We ran DFT-r2SCAN on an O atom (neighbours Zn at 1.99 Å (which has 4 O), In at 2.17 Å (6 O), In at 2.25 Å (6 O), In at 2.27 Å (6 O); 2.47 Å from the defect) at interstitial H (charge 0; as H on metal; nearest metals Zn at 1.8 Å, Zn at 1.9 Å, In at 2.5 Å, Ga at 2.8 Å and Zn at 3.4 Å) in a-InGaZnO₄ model prepared by cooling at 3 K/ps (remark: a learned potential made the glass; the structure isn't a minimum in HSE06; this form is never the stable one in HSE06) and found that its s-like net spin within the atom's PAW radius is 0.003 electrons and its p component of the local spin magnetization in the PAW sphere is 0.069 electrons.
When a Ga atom (neighbours O at 1.82, 1.84, 1.89 and 1.90 Å; nearest metal Ga at 2.80 Å; 6.34 Å from the defect) at an O vacancy holding one H (charge 0; as H on metal; the missing O was bonded to 2 Ga and 2 Zn; nearest metals Zn at 1.8 Å, Ga at 1.9 Å, Zn at 2.2 Å, Ga at 2.3 Å and Ga at 3.2 Å) in amorphous gallium-zinc oxide (5:1 Ga:Zn) is calculated with HSE06 on r2SCAN geometries (remark: a learned potential made the glass; this form is never the stable one in HSE06), the s-like net spin within the atom's PAW radius is 0.002 electrons, the p component of the local spin magnetization in the PAW sphere is 0.002 electrons and the d-orbital spin population in the atom's PAW sphere is 0.001 electrons.